DFT results

With r²SCAN, we obtain for Cu3Ti-type SnCu₃(100) (8.5-Å-thick slab) a density of states within about 0.2 eV of the Fermi level of 0.303 states/eV per atom.
With r2SCAN+rVV10, we obtain for Ca₂N (space group R-3m) a density of states within about 0.2 eV of the Fermi level of 0.268 states/eV per atom and a mean Fermi velocity of 5.112 10⁵ m/s.